{"compound": "Cd2HgZn3S6", "space_group": "P3m1, trigonal", "method": "PET-OMat-S (machine-learned potential)", "lowest optical phonon at the zone centre (negative if imaginary) [cm⁻¹]": 25.35, "mean lattice thermal conductivity at 300 K [W/(m K)]": 2.899, "lattice thermal conductivity across the c axis at 300 K [W/(m K)]": 3.425, "lattice thermal conductivity along the c axis at 300 K [W/(m K)]": 1.848, "mean lattice thermal conductivity at 300 K with a single isotope of each element [W/(m K)]": 2.971}
{"compound": "Mg2CuSn", "space_group": "P4/mmm, tetragonal", "method": "hybrid DFT (HSE06)", "remark": "doubtful: it relaxed to a cell whose proportions differ from the given one's by over 8%", "lowest optical phonon at the zone centre (negative if imaginary) [cm⁻¹]": 84.33}
{"compound": "orthorhombic Cu2GeSe3", "space_group": "Imm2, orthorhombic", "system": "+0.5% biaxial strain in the (001) plane", "method": "PET-MAD-S 1.6 (machine-learned potential)", "lowest optical phonon at the zone centre (negative if imaginary) [cm⁻¹]": 55.12}
{"compound": "Ba2IrZnN", "space_group": "P4/mmm, tetragonal", "system": "+2% uniaxial strain along [110]", "method": "DFT (r2SCAN)", "lowest optical phonon at the zone centre (negative if imaginary) [cm⁻¹]": 26.73}